First-principles data

Compound  Symmetry  Functional  Magnetic moment [μ_B/atom]
cerium zirconate pyrochlore  -  r2SCAN+U  0.18
ZnCoAl4O8  F-43m  r2SCAN+U  0.00
GeVF4  Pmn21  r2SCAN+U  0.50
Ca5Ir3O12 (calcium iridium oxide)  P-62m  DFT-r2SCAN  0.08
La2Cu(SeO3)4  P21/c  DFT-r2SCAN  0.00
EuBi2O4Cl  P4/mmm  DFT-r2SCAN  0.00
FeP2O6  C2/c  r2SCAN+U  0.00
Rb2CuBr2Cl2  Cmce  r2SCAN+rVV10  0.00
Sr3MnTiO7  I4mm  r2SCAN+U  0.00
YCr(BO3)2  R-3  r2SCAN+U  0.30
thiospinel FeRh2S4  -  DFT-r2SCAN  0.00
MgV2O5 (magnesium vanadium oxide)  Cmcm  r2SCAN+U  0.00
intermetallic EuHg2  P6/mmm  DFT-r2SCAN  0.00
Cu8O7  I-4m2  DFT-r2SCAN  0.00
alpha′-NaV2O5  -  r2SCAN+U  0.00
Ag(AsF6)2  P-1  r2SCAN+rVV10  0.07
europium(II) tetraborate  Pmn21  DFT-r2SCAN  0.58
Sr3FeTiO7 (strontium iron titanium oxide)  I4mm  r2SCAN+U  0.33
LaNiB3O7  Cmme  r2SCAN+U  0.00
cubic LaCuO3  -  DFT-r2SCAN  0.00
CoF2  Pa-3  r2SCAN+U  0.00
Ba2AgTeO6  I4/m  DFT-r2SCAN  0.00
GdAl3(BO3)4  R32  DFT-r2SCAN  0.35
VSe3  P21/m  r2SCAN+rVV10  0.00